Crystal	Case	Method	Remark	Isotropic ¹⁷O hyperfine coupling [MHz]	Principal ¹⁷O hyperfine value (smallest in size) [MHz]	Principal ¹⁷O hyperfine value (middle in size) [MHz]	Principal ¹⁷O hyperfine value (largest in size) [MHz]
amorphous InGaZnO4	O atom (neighbours Ga at 1.81 Å (which has 3 O), Zn at 1.95 Å (4 O), In at 2.05 Å (5 O); 3.09 Å from the defect) at an O vacancy (charge +1; the missing O was bonded to 1 In, 2 Ga and 1 Zn; nearest metals Ga at 1.8 Å, Zn at 2.1 Å, In at 2.3 Å, Ga at 2.3 Å and Ga at 3.4 Å)	LAK on r2SCAN geometries	not checked against measurements; a learned potential made the glass; it may ionize in a larger cell; this form is never the stable one in HSE06	-57.7	-49.1	-49.4	-74.4